Calculated properties

## Mg2FeGa3 (space group P63/mmc, #194)
PBEsol results
B0: 86 GPa

## Zr2TaWSi2 (space group Pmn21)
MACE-MPA-0 (machine-learned potential) results
B0: 189 GPa